MoSi2-type Au2Al (I4/mmm) / HSEsol / density of states within about 0.4 eV of the Fermi level 0.201 states/eV per atom
Ge2SiC (Pm), neutral germanium monovacancy (VGe) (site 2 of 6), calculated in a cell of 24 atoms / GFN1-xTB (tight binding) / density of states within about 0.4 eV of the Fermi level 0.228 states/eV per atom
ZrTe (zirconium monotelluride) (P-6m2), substitutional manganese impurity at the zirconium site (MnZr), on 1 of 18 sublattice sites / optB86b-vdW / density of states within about 0.4 eV of the Fermi level 0.385 states/eV per atom / spin polarisation near the Fermi level 12.72 % / net spin moment of the cell 3.654 μB / largest spin moment on one atom 3.774 μB
Ca3Zn (Cmcm), substitutional zirconium impurity at the calcium site (ZrCa) (6-fold site), on 1 of 18 sublattice sites / DFT-HSE06 / density of states within about 0.4 eV of the Fermi level 0.810 states/eV per atom